Calculated properties

According to DFT (r2SCAN), TaV2W2Si10 [I4/mmm] has a mean imaginary part of the interband dielectric function from 800 to 2500 nm of 23.
According to DFT (r2SCAN), HoRuSi [Pnma] has a mean imaginary part of the interband dielectric function from 800 to 2500 nm of 27.
According to DFT (r2SCAN), YSc$_{2}$Ni$_{4}$Ge$_{4}$ [Immm, orthorhombic] has a mean imaginary part of the interband dielectric function from 800 to 2500 nm of 21.
At the DFT (r2SCAN) level, Sc$_{2}$Pd$_{6}$Ga [R-3m, rhombohedral] shows a mean imaginary part of the interband dielectric function from 800 to 2500 nm of 24.
According to DFT (r2SCAN), TiNiP$_{2}$ [Pnma, orthorhombic] has a mean imaginary part of the interband dielectric function from 800 to 2500 nm of 33.
According to DFT (r2SCAN), Pd$_{4}$Cu$_{3}$ [R-3m, rhombohedral] has a mean imaginary part of the interband dielectric function from 800 to 2500 nm of 47.
According to DFT (r2SCAN), CoPt5Cu4 [P4/mmm] has a mean imaginary part of the interband dielectric function from 800 to 2500 nm of 46.
At the DFT (r2SCAN) level, HfAlB$_{4}$ [Immm, orthorhombic] shows a mean imaginary part of the interband dielectric function from 800 to 2500 nm of 16.
At the r²SCAN+rVV10 level, Yb$_{3}$P$_{2}$S$_{8}$ [P-3m1, trigonal] shows a mean imaginary part of the interband dielectric function from 800 to 2500 nm of 3.4.
According to DFT (r2SCAN), Ni$_{3}$SiB [C2/m, monoclinic] has a mean imaginary part of the interband dielectric function from 800 to 2500 nm of 33.
At the DFT (r2SCAN) level, YRuIn$_{5}$ [P4/mmm, tetragonal] shows a mean imaginary part of the interband dielectric function from 800 to 2500 nm of 29.
According to DFT (r2SCAN), Nb$_{4}$Mo$_{11}$B$_{20}$ [Immm, orthorhombic] has a mean imaginary part of the interband dielectric function from 800 to 2500 nm of 59.